| compound | space group | functional | shear modulus [GPa] | Young's modulus [GPa] | Poisson ratio | density [g/cm³] | hydrostatic bulk modulus [GPa] | universal anisotropy index |
|---|---|---|---|---|---|---|---|---|
| Au1 Mg1 Zn1 | No. 194 | DFT-r2SCAN | 35.3 | 93.6 | 0.33 | 9.35 | 85.0 | 0.49 |
| Ba4Pt3 | I-43d | DFT-r2SCAN | 13.8 | 36.7 | 0.33 | 8.34 | 35.6 | 0.70 |